formula  system  method  remark  result
H transfer from adsorbed CH$_{3}$OH to the surface, leaving adsorbed CH$_{2}$OH, on Rh(111) already bearing 1.9 MeCp ligands per square nanometer  slab cell with a surface area of 1.57 nm²  harmonic transition-state theory on optB88-vdW//rev-vdW-DF2  the same calculation in rev-vdW-DF2 missed its lab check on clean surfaces' barriers  log10 of the rate constant of the forward reaction in s⁻¹ at 200 °C 5.3; log10 of the rate constant of the forward reaction in s⁻¹ at 300 °C 6.4; log10 of the rate constant of the forward reaction in s⁻¹ at 400 °C 7.1; log10(k$_{rev}$/s⁻¹) at 300 °C, per site at unit coverages 7.2
the reaction CoCp(CO)2* → Co(CO)2* + (Cp)* on Co/Si-terminated CoSi(100) precovered with 5.1 CH3 per nm²  1.56 nm² cell  harmonic transition-state theory on optB88-vdW//rev-vdW-DF2  the same calculation in rev-vdW-DF2 missed its lab check on clean surfaces' barriers; DFT didn't follow the whole path; may be too fast, as any rise to the separated fragments isn't counted  log10 of the rate constant of the forward reaction in s⁻¹ at 200 °C 1.2; log10 of the rate constant of the forward reaction in s⁻¹ at 300 °C 3.4; log10 of the rate constant of the forward reaction in s⁻¹ at 400 °C 4.9; decadic logarithm of the reactive sticking coefficient at 300 °C in the absence of blocking by the layer 0.0
H transfer from adsorbed MoO(OH)Br$_{2}$ to the Mo/Si-terminated tetragonal MoSi$_{2}$(110) surface to give MoO$_{2}$Br$_{2}$* and H*  -  harmonic transition-state theory on optB88-vdW//rev-vdW-DF2  the same calculation in rev-vdW-DF2 missed its lab check on barriers  log10 of the rate constant of the forward reaction in s⁻¹ at 200 °C 5.3; log10 of the rate constant of the forward reaction in s⁻¹ at 300 °C 6.6; log10 of the rate constant of the forward reaction in s⁻¹ at 400 °C 7.5; log10(k$_{rev}$/s⁻¹) at 300 °C, per site at unit coverages 5.4
the reaction CHCHCHCHCHCCHCH* → CHCHCCHCH* + CHCHCH* on Al/Cu-terminated η2-CuAl(001) (axes b < c < a)  -  harmonic transition-state theory on r2SCAN+rVV10//rev-vdW-DF2  the same calculation in rev-vdW-DF2 missed its lab check on barriers; the surface itself rearranges  log10 of the rate constant of the forward reaction in s⁻¹ at 200 °C 1.9; log10 of the rate constant of the forward reaction in s⁻¹ at 300 °C 3.8; log10 of the rate constant of the forward reaction in s⁻¹ at 400 °C 5.2; log10(k$_{rev}$/s⁻¹) at 300 °C, per site at unit coverages -0.6
dissociation of adsorbed CH$_{3}$NH into adsorbed CH$_{2}$NH and H on the Al/Ru-terminated RuAl(110) surface  -  harmonic transition-state theory on r2SCAN+rVV10//rev-vdW-DF2  the same calculation in rev-vdW-DF2 missed its lab check on barriers; the slab's lower magnetic state isn't used  log10 of the rate constant of the forward reaction in s⁻¹ at 200 °C 9.0; log10 of the rate constant of the forward reaction in s⁻¹ at 300 °C 9.6; log10 of the rate constant of the forward reaction in s⁻¹ at 400 °C 10.1; log10(k$_{rev}$/s⁻¹) at 300 °C, per site at unit coverages 3.5
the reaction Hf(NH2)Br4* → Hf(NH)Br4* + H* on Hf/N-terminated HfN(100)  -  harmonic transition-state theory on RPBE//rev-vdW-DF2  -  log10 of the rate constant of the forward reaction in s⁻¹ at 200 °C -0.9; log10 of the rate constant of the forward reaction in s⁻¹ at 300 °C 1.5; log10 of the rate constant of the forward reaction in s⁻¹ at 400 °C 3.2; log10(k$_{rev}$/s⁻¹) at 300 °C, per site at unit coverages -3.4
Si$_{2}$H$_{6}$* + Cl* → SiH$_{3}$SiH$_{2}$* + HCl* on Ti$_{5}$Si$_{3}$(0001) (Si/Ti termination)  -  harmonic transition-state theory on rev-vdW-DF2  this method missed its lab check on barriers; the program warned about an electronic state; a much lower path may exist  log10 of the forward rate constant in site⁻¹ s⁻¹ at 200 °C and unit coverages -20.2; log10 of the forward rate constant in site⁻¹ s⁻¹ at 300 °C and unit coverages -14.3; log10 of the forward rate constant in site⁻¹ s⁻¹ at 400 °C and unit coverages -10.1; log10(k$_{rev}$/s⁻¹) at 300 °C, per site at unit coverages 5.0
reaction Ru(C2H5)Cp(CO)2* → RuCp(CO)2* + C2H5* on Ru(10-15) precovered with 4.1 C2H5 per nm²  slab cell with a surface area of 1.69 nm²  harmonic transition-state theory on r2SCAN+rVV10//rev-vdW-DF2  the same calculation in rev-vdW-DF2 missed its lab check on clean surfaces' barriers; may be too fast, as any rise to the separated fragments isn't counted  log10 of the rate constant of the forward reaction in s⁻¹ at 200 °C 6.3; log10 of the rate constant of the forward reaction in s⁻¹ at 300 °C 7.6; log10 of the rate constant of the forward reaction in s⁻¹ at 400 °C 8.5
reaction NiCp(NO)* → Ni(cyclo[CCHCHCHCH])(NO)* + H* on Ni-terminated δ-Ni2Si(100) (axes b < a < c) precovered with 4.8 I per nm²  slab cell with a surface area of 1.05 nm²  harmonic transition-state theory on optB88-vdW//rev-vdW-DF2  the same calculation in rev-vdW-DF2 missed its lab check on clean surfaces' barriers; may be too fast, as any rise to the separated fragments isn't counted  log10 of the rate constant of the forward reaction in s⁻¹ at 200 °C 0.4; log10 of the rate constant of the forward reaction in s⁻¹ at 300 °C 2.6; log10 of the rate constant of the forward reaction in s⁻¹ at 400 °C 4.2; decadic logarithm of the reactive sticking coefficient at 300 °C in the absence of blocking by the layer -2.2
the reaction Sc(Me-amd)Cp2* → Sc(Me-amd)(Cp)* + (Cp)* on Al/Sc-terminated Al3Sc(111) precovered with 2.5 CH3CH(CH2)CH3 per nm²  2.03 nm² cell, Me-amd: N,N'-dimethylacetamidinate  harmonic transition-state theory on r2SCAN+rVV10//rev-vdW-DF2  the same calculation in rev-vdW-DF2 missed its lab check on clean surfaces' barriers; the barrier may be far too high, as the path may not begin at the reactant's lowest pose; the barrier may be far too high, as the top wasn't joined to the reactant; no saddle, as the path falls straight to the products; may be too fast, as any rise to the separated fragments isn't counted  log10 of the rate constant of the forward reaction in s⁻¹ at 200 °C -2.3; log10 of the rate constant of the forward reaction in s⁻¹ at 300 °C 0.3; log10 of the rate constant of the forward reaction in s⁻¹ at 400 °C 2.1
cleavage of RuCl2(CO)3* into RuCl(CO)3* and Cl* on CsCl-structured RuSi(110) with Ru/Si termination and 14.4 preadsorbed Si per nm²  A = 0.97 nm²  harmonic transition-state theory on rev-vdW-DF2  this method missed its lab check on clean surfaces' barriers; the surface itself rearranges; may be too fast, as any rise to the separated fragments isn't counted  log10 of the rate constant of the forward reaction in s⁻¹ at 200 °C 6.7; log10 of the rate constant of the forward reaction in s⁻¹ at 300 °C 7.8; log10 of the rate constant of the forward reaction in s⁻¹ at 400 °C 8.5; log10 of the probability of reaction per surface impingement from the gas at 300 °C 0.0
elementary step acac* + HCOOH* -> Hacac* + HCOO* on the Ir(100) surface  Hacac: acetylacetone (enol), acac: acetylacetonate  harmonic transition-state theory on RPBE//rev-vdW-DF2  the barrier may be too low, as DFT didn't follow the whole path; a lower minimum lies just before the saddle  log10 of the forward rate constant in site⁻¹ s⁻¹ at 200 °C and unit coverages 6.5; log10 of the forward rate constant in site⁻¹ s⁻¹ at 300 °C and unit coverages 7.3; log10 of the forward rate constant in site⁻¹ s⁻¹ at 400 °C and unit coverages 7.8
the reaction CH3C(CH3)NC(CH2)NCH(CH2)CH2* → CH3C(CH2)NC(CH2)NCH(CH2)CH2* + H* on Ni/Si-terminated NiSi(010) (axes b < a < c)  -  harmonic transition-state theory on optB88-vdW//rev-vdW-DF2  the same calculation in rev-vdW-DF2 missed its lab check on barriers  log10 of the rate constant of the forward reaction in s⁻¹ at 200 °C 8.8; log10 of the rate constant of the forward reaction in s⁻¹ at 300 °C 9.7; log10 of the rate constant of the forward reaction in s⁻¹ at 400 °C 10.4; log10(k$_{rev}$/s⁻¹) at 300 °C, per site at unit coverages 2.0
decomposition of WBr5* to WBr4* + Br* over silicon-terminated tetragonal WSi2(112) with preadsorbed chlorine (6.4 atoms/nm²)  A = 1.24 nm²  harmonic transition-state theory on optB88-vdW//rev-vdW-DF2  the same calculation in rev-vdW-DF2 missed its lab check on clean surfaces' barriers; the surface itself rearranges; the layer rearranges into a higher form than its reference, and a lower one may exist; the layer has a lower arrangement that the search missed; may include a further rebuilding of the surface; may be too fast, as any rise to the separated fragments isn't counted  log10 of the rate constant of the forward reaction in s⁻¹ at 200 °C 10.8; log10 of the rate constant of the forward reaction in s⁻¹ at 300 °C 11.1; log10 of the rate constant of the forward reaction in s⁻¹ at 400 °C 11.3
surface AlH(CH$_{3}$)$_{2}$ splitting into AlH(CH$_{3}$) and CH$_{3}$, all adsorbed, on Al/Ni-terminated NiAl(110) precovered with 7.5 CH$_{3}$ per nm²  slab cell with a surface area of 0.94 nm²  harmonic transition-state theory on rev-vdW-DF2  this method missed its lab check on clean surfaces' barriers; the layer rearranges into a lower form than its reference; an adsorbed state may be short-lived; the barrier may be far too high, as the path may not begin at the reactant's lowest pose; counts from the reactant's rearranged layer; the top may be too high, as its layer is in a higher form than the reactant's  log10 of the rate constant of the forward reaction in s⁻¹ at 200 °C 6.0; log10 of the rate constant of the forward reaction in s⁻¹ at 300 °C 7.2; log10 of the rate constant of the forward reaction in s⁻¹ at 400 °C 8.0
SiF$_{2}$CH$_{3}$(ads) → SiFCH$_{3}$(ads) + F(ads) on C54-TiSi$_{2}$(131) (Si/Ti termination, a < b < c)  -  harmonic transition-state theory on optB88-vdW//rev-vdW-DF2  the same calculation in rev-vdW-DF2 missed its lab check on barriers; a reactant or product has no intact minimum; further bonds break past the saddle  log10 of the rate constant of the forward reaction in s⁻¹ at 200 °C 12.5; log10 of the rate constant of the forward reaction in s⁻¹ at 300 °C 12.5; log10 of the rate constant of the forward reaction in s⁻¹ at 400 °C 12.5
the reaction Pt(CH3)2(cod)* → Pt(CH3)(cod)* + CH3* on Pt(111)  cod: 1,5-cyclooctadiene  harmonic transition-state theory on RPBE//rev-vdW-DF2  it probably has a faster way to split; the reactant is unbound in this method, so this means little  log10 of the rate constant of the forward reaction in s⁻¹ at 200 °C 6.9; log10 of the rate constant of the forward reaction in s⁻¹ at 300 °C 8.0; log10 of the rate constant of the forward reaction in s⁻¹ at 400 °C 8.8
the reaction Mo(acac)3* → Mo(acac)2* + acac* on Mo(110) precovered with 8.0 CO per nm²  1.75 nm² cell, acac: acetylacetonate  harmonic transition-state theory on optB88-vdW//rev-vdW-DF2  the same calculation in rev-vdW-DF2 missed its lab check on clean surfaces' barriers; a lower path may have been missed; may be too fast, as any rise to the separated fragments isn't counted  log10 of the rate constant of the forward reaction in s⁻¹ at 200 °C 8.5; log10 of the rate constant of the forward reaction in s⁻¹ at 300 °C 9.5; log10 of the rate constant of the forward reaction in s⁻¹ at 400 °C 10.2
dissociation of adsorbed SiH$_{2}$I$_{2}$ into adsorbed SiH$_{2}$I and I on the Co/Si-terminated CoSi$_{2}$(110) surface  -  harmonic transition-state theory on rev-vdW-DF2  this method missed its lab check on barriers; it probably has a faster way to split  log10 of the rate constant of the forward reaction in s⁻¹ at 200 °C 10.0; log10 of the rate constant of the forward reaction in s⁻¹ at 300 °C 10.5; log10 of the rate constant of the forward reaction in s⁻¹ at 400 °C 10.8; log10(k$_{rev}$/s⁻¹) at 300 °C, per site at unit coverages 0.2; log10 of the probability of reaction per surface impingement from the gas at 300 °C 0.0
MoOCl$_{4}$(ads) → MoOCl$_{3}$(ads) + Cl(ads) on Mo$_{3}$Si(110) (Si termination, Mo precoverage 17.7 nm⁻²)  slab cell with a surface area of 1.35 nm²  harmonic transition-state theory on RPBE//rev-vdW-DF2  an adsorbed state may be short-lived; it may split as it lands; may be too fast, as any rise to the separated fragments isn't counted  log10 of the rate constant of the forward reaction in s⁻¹ at 200 °C 10.4; log10 of the rate constant of the forward reaction in s⁻¹ at 300 °C 10.8; log10 of the rate constant of the forward reaction in s⁻¹ at 400 °C 11.1
surface Al(CH$_{3}$)$_{3}$ splitting into Al(CH$_{3}$)$_{2}$ and CH$_{3}$, all adsorbed, on Al/Co-terminated CoAl(110) precovered with 6.6 CO per nm²  slab cell with a surface area of 0.91 nm²  harmonic transition-state theory on rev-vdW-DF2  this method missed its lab check on clean surfaces' barriers; an adsorbed state may be short-lived; the layer rearranges into a higher form than its reference, and a lower one may exist; no saddle, as the path falls straight to the products; DFT didn't follow the whole path  log10 of the rate constant of the forward reaction in s⁻¹ at 200 °C 11.0; log10 of the rate constant of the forward reaction in s⁻¹ at 300 °C 11.1; log10 of the rate constant of the forward reaction in s⁻¹ at 400 °C 11.1
reaction of Al(N(CH$_{3}$)$_{2}$)2* with ZrCl$_{4}$* to Al(N(CH$_{3}$)$_{2}$)2Cl* + ZrCl$_{3}$* on the Al-terminated (110) face of D023 ZrAl$_{3}$  -  harmonic transition-state theory on rev-vdW-DF2  this method missed its lab check on barriers  log10 of the forward rate constant in site⁻¹ s⁻¹ at 200 °C and unit coverages 4.1; log10 of the forward rate constant in site⁻¹ s⁻¹ at 300 °C and unit coverages 5.5; log10 of the forward rate constant in site⁻¹ s⁻¹ at 400 °C and unit coverages 6.4; log10(k$_{rev}$/s⁻¹) at 300 °C, per site at unit coverages 9.1
H elimination from adsorbed Pt(CH$_{2}$CHCH$_{2}$)$_{2}$ to adsorbed Pt(CH$_{2}$CHCH$_{2}$)(CH$_{2}$CHCH) on Si-terminated PtSi(011) (lattice axes b < a < c) carrying 5.7 I/nm²  slab cell with a surface area of 1.58 nm²  harmonic transition-state theory on optB88-vdW//rev-vdW-DF2  the same calculation in rev-vdW-DF2 missed its lab check on clean surfaces' barriers; the surface itself rearranges; the layer rearranges into a higher form than its reference, and a lower one may exist; an adsorbed state may be short-lived; only an estimate, as no saddle converged; may be too fast, as any rise to the separated fragments isn't counted  log10 of the rate constant of the forward reaction in s⁻¹ at 200 °C 2.7; log10 of the rate constant of the forward reaction in s⁻¹ at 300 °C 4.5; log10 of the rate constant of the forward reaction in s⁻¹ at 400 °C 5.8
AlH$_{2}$(CH$_{3}$)* → AlH(CH$_{3}$)* + H* on Al/Cu-terminated θ-CuAl$_{2}$(101)  -  harmonic transition-state theory on RPBE//rev-vdW-DF2  -  log10 of the rate constant of the forward reaction in s⁻¹ at 200 °C 11.1; log10 of the rate constant of the forward reaction in s⁻¹ at 300 °C 11.4; log10 of the rate constant of the forward reaction in s⁻¹ at 400 °C 11.6; log10(k$_{rev}$/s⁻¹) at 300 °C, per site at unit coverages 9.6; log10 of the probability of reaction per surface impingement from the gas at 300 °C 0.0
SiH$_{2}$Cl–H bond-breaking step SiH$_{3}$Cl* → SiH$_{2}$Cl* + H* on Si-terminated NiSi$_{2}$(111) with 7.8 CO nm⁻² preadsorbed  slab cell with a surface area of 1.15 nm²  harmonic transition-state theory on r2SCAN+rVV10//rev-vdW-DF2  the same calculation in rev-vdW-DF2 missed its lab check on clean surfaces' barriers; the surface itself rearranges; the layer rearranges into a lower form than its reference; an adsorbed state may be short-lived; the layer has a lower arrangement that the search missed; counts from the reactant's rearranged layer; the layer is metastable  log10 of the rate constant of the forward reaction in s⁻¹ at 200 °C 2.1; log10 of the rate constant of the forward reaction in s⁻¹ at 300 °C 3.8; log10 of the rate constant of the forward reaction in s⁻¹ at 400 °C 5.0
reaction Ni(tmeda)Cl2* → Ni(CH3N(CH3)CH2CHN(CH3)CH3)Cl2* + H* on Ni(111)  tmeda: tetramethylethylenediamine  harmonic transition-state theory on RPBE//rev-vdW-DF2  may be bound too weakly, as this method favours another spin; the barrier may be far too high, as the path may not begin at the reactant's lowest pose; it probably has a faster way to split; only an estimate, as no saddle converged  log10 of the rate constant of the forward reaction in s⁻¹ at 200 °C -8.4; log10 of the rate constant of the forward reaction in s⁻¹ at 300 °C -4.8; log10 of the rate constant of the forward reaction in s⁻¹ at 400 °C -2.2; log10(k$_{rev}$/s⁻¹) at 300 °C, per site at unit coverages -5.2; log10 of the probability of reaction per surface impingement from the gas at 300 °C -20.1
reaction Zr(N(CH3)2)3(Cp)* → Zr(N(CH3)2)3* + (Cp)* on Si-terminated ZrSi2(021) (axes c < a < b)  -  harmonic transition-state theory on RPBE//rev-vdW-DF2  the path may rise further; only an estimate, as no saddle converged; the reactant is unbound in this method, so this means little  log10 of the rate constant of the forward reaction in s⁻¹ at 200 °C 4.6; log10 of the rate constant of the forward reaction in s⁻¹ at 300 °C 6.3; log10 of the rate constant of the forward reaction in s⁻¹ at 400 °C 7.5
the reaction Al(CH3)2Cl* → Al(CH3)Cl* + CH3* on Al-terminated Al3Ta(110) precovered with 17.2 Al per nm²  1.4 nm² cell  harmonic transition-state theory on optB88-vdW//rev-vdW-DF2  the same calculation in rev-vdW-DF2 missed its lab check on clean surfaces' barriers; may be too fast, as any rise to the separated fragments isn't counted  log10 of the rate constant of the forward reaction in s⁻¹ at 200 °C 7.1; log10 of the rate constant of the forward reaction in s⁻¹ at 300 °C 7.9; log10 of the rate constant of the forward reaction in s⁻¹ at 400 °C 8.5; log10 of the probability of reaction per surface impingement from the gas at 300 °C -0.6
H atom transfer from adsorbed CH$_{3}$CH to the Al-terminated Ni$_{2}$Al$_{3}$(10$\bar{1}$1) surface, leaving CH$_{3}$C*  -  harmonic transition-state theory on r2SCAN+rVV10//rev-vdW-DF2  the same calculation in rev-vdW-DF2 missed its lab check on barriers  log10 of the rate constant of the forward reaction in s⁻¹ at 200 °C 0.6; log10 of the rate constant of the forward reaction in s⁻¹ at 300 °C 2.9; log10 of the rate constant of the forward reaction in s⁻¹ at 400 °C 4.5; log10(k$_{rev}$/s⁻¹) at 300 °C, per site at unit coverages -3.8